According to DFT-r2SCAN, InY2SbTe6 (Cm, No. 8) has a hole conductivity effective mass (directional harmonic mean) of 0.387 m_0.

According to TM, NaBrF2 (P63/mmc) has a hole conductivity effective mass (directional harmonic mean) of 1.288 m_0.